Calculated properties

## HfO$_8$Ti$_2$Zr (space group P422)
LAK results
remark: doubtful: it includes the strain energy of another functional's geometry
energy of mixing from Hf3ZrO8 and Ti3ZrO8 in the P-42m structure: -39.89 meV/atom